First-principles data

compound  space group  functional  spin polarization of the current (negative for minority spin) [%]  smallest principal plasma frequency [eV]  ħω_p (largest principal component) [eV]  ρ_0λ [10⁻¹⁶ Ω m²]  ρλ along the best axis [10⁻¹⁶ Ω m²]  ρλ along the worst axis [10⁻¹⁶ Ω m²]
Pt2GaSn  P63/mmc  r2SCAN meta-GGA  0.00  4.46  6.41  13.5  11.5  20.8
Bi2InO6  P42/mnm, #136  r2SCAN meta-GGA  0.00  2.17  2.77  34.4  29.9  49.3